Simulation summary

crystal, space group, system, method, remark, result
Zr₂Nb₃Fe, R3̄m, "Sn_Nb defect, 1 in 12", HSE06, -, density of states within about 0.4 eV of the Fermi level 0.585 states/eV per atom
Ni₂AuIn₂, P4/mbm, "Zn_In defect, 1 in 12", TM, -, density of states within about 0.4 eV of the Fermi level 0.541 states/eV per atom
La₃LuO₄Bi₄S₈, I4mm, -, HSE06+D3(BJ), doubtful: it includes the strain energy of another functional's geometry, energy of mixing from LuOBiS2 and LaOBiS2 in the P4/nmm structure 5.783 meV/atom
Ti₅TaN₆, C2/m, "Heᵢ⁰ defect, 36-atom cell", BEEF-vdW, -, density of states within about 0.4 eV of the Fermi level 0.435 states/eV per atom
ZrTi₂N₃, P3̄m1, "P_N defect (site 4 of 4), 1 in 24", r²SCAN, -, lattice constant a 3.100 Å; lattice constant c 15.26 Å; mean distance from the doped site to its 6 nearest neighbours 2.410 Å; change in volume per atom 2.342 %
MgAsSe₃, R3̄, -, rev-vdW-DF2, -, volume 25 Å³/atom
graţianite (MnBi₂S₄), -, "Vac_Bi⁰ defect (6-fold site), 28-atom cell", r²SCAN, not the ground state, mean outward shift of the defect site's first shell of neighbours 0.094 Å; largest shift of a host atom 0.330 Å
Sc₅CN₄, I4/m, "Vac_Sc⁰ defect (next to 2 C and 4 N), 30-atom cell, from the pure elements", PET-MAD-S 1.6 (machine-learned potential), -, formation energy 9.2 eV
Zr3PtPd2Al3, P-62m, "(10-10) surface, 17.9 Å film", WC, -, density of states within about 0.2 eV of the Fermi level 0.739 states/eV per atom
Ti₄SiBi₂, I4/mcm, "(1 0 1)-oriented surface, 4.4 Å film", optB88-vdW, -, density of states within about 0.2 eV of the Fermi level 1.410 states/eV per atom
Fe5Co6Al, -, "(001) film, about 12 Å thick ({110} on the underlying cubic axes), with Ir for the outermost Co", PBEsol, -, work function 5.2 eV
TiHfZr₇, P6̄m2, -, PBEsol, -, volume 21 Å³/atom